[r2SCAN+rVV10] Y8Ge3TeSe4 [No. 166]: mean atoms-in-molecules (AIM) basin volume for Y = 16.2 Å³, mean atoms-in-molecules (AIM) basin volume for Ge = 34.5 Å³, mean atoms-in-molecules (AIM) basin volume for Te = 37.4 Å³, mean atoms-in-molecules (AIM) basin volume for Se = 33.1 Å³
[r2SCAN meta-GGA] Ba4Sn2O [No. 11]: mean atoms-in-molecules (AIM) basin volume for Ba = 34.4 Å³, mean atoms-in-molecules (AIM) basin volume for Sn = 59.9 Å³, mean atoms-in-molecules (AIM) basin volume for O = 18.4 Å³
[r2SCAN+rVV10] BaGa2Te4 [No. 97]: mean atoms-in-molecules (AIM) basin volume for Ba = 29.1 Å³, mean atoms-in-molecules (AIM) basin volume for Ga = 16.9 Å³, mean atoms-in-molecules (AIM) basin volume for Te = 44.0 Å³
[r2SCAN meta-GGA] AgAuIn [No. 107]: mean atoms-in-molecules (AIM) basin volume for Ag = 18.0 Å³, mean atoms-in-molecules (AIM) basin volume for Au = 22.2 Å³, mean atoms-in-molecules (AIM) basin volume for In = 17.6 Å³
[r2SCAN meta-GGA] Ni2Zn3Sn2 [P63/mmc]: mean atoms-in-molecules (AIM) basin volume for Ni = 14.2 Å³, mean atoms-in-molecules (AIM) basin volume for Zn = 13.8 Å³, mean atoms-in-molecules (AIM) basin volume for Sn = 21.2 Å³
[r2SCAN meta-GGA] Y2Pd5Au [No. 139]: mean atoms-in-molecules (AIM) basin volume for Y = 13.2 Å³, mean atoms-in-molecules (AIM) basin volume for Pd = 18.5 Å³, mean atoms-in-molecules (AIM) basin volume for Au = 20.6 Å³
[r2SCAN+rVV10] C14H9IN4O2 [No. 2]: mean atoms-in-molecules (AIM) basin volume for C = 10.2 Å³, mean atoms-in-molecules (AIM) basin volume for H = 6.0 Å³, mean atoms-in-molecules (AIM) basin volume for O = 16.1 Å³, mean atoms-in-molecules (AIM) basin volume for N = 11.5 Å³, mean atoms-in-molecules (AIM) basin volume for I = 42.7 Å³
[r2SCAN+rVV10] C10H12F6FeN4O6S2 [No. 2]: mean atoms-in-molecules (AIM) basin volume for Fe = 9.1 Å³, mean atoms-in-molecules (AIM) basin volume for C = 8.7 Å³, mean atoms-in-molecules (AIM) basin volume for O = 17.3 Å³, mean atoms-in-molecules (AIM) basin volume for N = 19.3 Å³, mean atoms-in-molecules (AIM) basin volume for H = 5.9 Å³, mean atoms-in-molecules (AIM) basin volume for S = 4.9 Å³
[r2SCAN meta-GGA] BiHfSbO6 [No. 163]: mean atoms-in-molecules (AIM) basin volume for Bi = 18.2 Å³, mean atoms-in-molecules (AIM) basin volume for Hf = 10.1 Å³, mean atoms-in-molecules (AIM) basin volume for Sb = 9.0 Å³, mean atoms-in-molecules (AIM) basin volume for O = 14.5 Å³
[r2SCAN meta-GGA] PrOs2Si2 [No. 139]: mean atoms-in-molecules (AIM) basin volume for Pr = 18.8 Å³, mean atoms-in-molecules (AIM) basin volume for Os = 21.7 Å³, mean atoms-in-molecules (AIM) basin volume for Si = 12.9 Å³
[r2SCAN meta-GGA] Sr2LaCu3O7 [No. 47]: mean atoms-in-molecules (AIM) basin volume for Sr = 16.6 Å³, mean atoms-in-molecules (AIM) basin volume for La = 16.9 Å³, mean atoms-in-molecules (AIM) basin volume for Cu = 10.4 Å³, mean atoms-in-molecules (AIM) basin volume for O = 12.5 Å³
[r2SCAN meta-GGA] Rb4PoO5 [No. 2]: mean atoms-in-molecules (AIM) basin volume for Rb = 25.7 Å³, mean atoms-in-molecules (AIM) basin volume for Po = 12.8 Å³, mean atoms-in-molecules (AIM) basin volume for O = 16.8 Å³
[r2SCAN meta-GGA] Zr3Ti3NiAs2 [P-62m]: mean atoms-in-molecules (AIM) basin volume for Zr = 16.4 Å³, mean atoms-in-molecules (AIM) basin volume for Ti = 12.7 Å³, mean atoms-in-molecules (AIM) basin volume for Ni = 21.4 Å³, mean atoms-in-molecules (AIM) basin volume for As = 24.4 Å³
[r2SCAN+rVV10] La6Sb3As2P [No. 12]: mean atoms-in-molecules (AIM) basin volume for La = 23.7 Å³, mean atoms-in-molecules (AIM) basin volume for Sb = 43.3 Å³, mean atoms-in-molecules (AIM) basin volume for As = 36.8 Å³, mean atoms-in-molecules (AIM) basin volume for P = 35.2 Å³
[r2SCAN meta-GGA] Sc5Ru4Pb [No. 123]: mean atoms-in-molecules (AIM) basin volume for Sc = 10.6 Å³, mean atoms-in-molecules (AIM) basin volume for Ru = 23.7 Å³, mean atoms-in-molecules (AIM) basin volume for Pb = 30.8 Å³
[r2SCAN+rVV10] C6H5N3O3 [No. 14]: mean atoms-in-molecules (AIM) basin volume for C = 10.2 Å³, mean atoms-in-molecules (AIM) basin volume for H = 4.4 Å³, mean atoms-in-molecules (AIM) basin volume for O = 15.7 Å³, mean atoms-in-molecules (AIM) basin volume for N = 13.7 Å³
[r2SCAN meta-GGA] Ba4Zr3O10 [No. 139]: mean atoms-in-molecules (AIM) basin volume for Ba = 23.4 Å³, mean atoms-in-molecules (AIM) basin volume for Zr = 9.8 Å³, mean atoms-in-molecules (AIM) basin volume for O = 14.4 Å³
[r2SCAN+rVV10] NaTeI4 [No. 119]: mean atoms-in-molecules (AIM) basin volume for Na = 9.5 Å³, mean atoms-in-molecules (AIM) basin volume for Te = 26.7 Å³, mean atoms-in-molecules (AIM) basin volume for I = 48.9 Å³
[r2SCAN+rVV10] K2MgThTe4 [No. 10]: mean atoms-in-molecules (AIM) basin volume for K = 22.4 Å³, mean atoms-in-molecules (AIM) basin volume for Mg = 7.3 Å³, mean atoms-in-molecules (AIM) basin volume for Th = 23.9 Å³, mean atoms-in-molecules (AIM) basin volume for Te = 51.3 Å³
[r2SCAN meta-GGA] YMgRhIn3 [No. 51]: mean atoms-in-molecules (AIM) basin volume for Y = 18.0 Å³, mean atoms-in-molecules (AIM) basin volume for Mg = 6.3 Å³, mean atoms-in-molecules (AIM) basin volume for Rh = 25.1 Å³, mean atoms-in-molecules (AIM) basin volume for In = 26.8 Å³
[r2SCAN+rVV10] BaAl4Se7 [No. 7]: mean atoms-in-molecules (AIM) basin volume for Ba = 30.5 Å³, mean atoms-in-molecules (AIM) basin volume for Al = 6.1 Å³, mean atoms-in-molecules (AIM) basin volume for Se = 37.0 Å³
[r2SCAN meta-GGA] Rb2IrF6 [No. 164]: mean atoms-in-molecules (AIM) basin volume for Rb = 23.9 Å³, mean atoms-in-molecules (AIM) basin volume for Ir = 12.0 Å³, mean atoms-in-molecules (AIM) basin volume for F = 14.4 Å³
[r2SCAN meta-GGA] CaRu4Ge6 [No. 121]: mean atoms-in-molecules (AIM) basin volume for Ca = 13.3 Å³, mean atoms-in-molecules (AIM) basin volume for Ru = 17.9 Å³, mean atoms-in-molecules (AIM) basin volume for Ge = 17.9 Å³
[r2SCAN meta-GGA] CaFe4Sn6 [No. 42]: mean atoms-in-molecules (AIM) basin volume for Ca = 14.6 Å³, mean atoms-in-molecules (AIM) basin volume for Fe = 13.9 Å³, mean atoms-in-molecules (AIM) basin volume for Sn = 25.7 Å³